First-principles data

[HSE06 on r2SCAN geometries] cadmium telluride CdTe in F-43m, #216, Cu interstitial at the (111) CTB, rotational twin, charge state +1 (remark: not checked against measurements): minimum segregation energy over sites in the planar fault, for the side of the polar fault on which the defect has the lower energy, negative if bound to the fault = -0.013 eV
[r2SCAN+rVV10 on rescaled rev-vdW-DF2 geometries] one molybdenum atom incorporated in delta-phase Ni2Si at the nickel lattice site 0.7 Å below the (100) surface terminated by nickel, indexed with b < a < c (remark: the same calculation in rev-vdW-DF2 missed its lab check on pure metals): energy of the impurity at this site relative to the same kind of site 3.8 Å deep (negative means more stable here) = 0.44 eV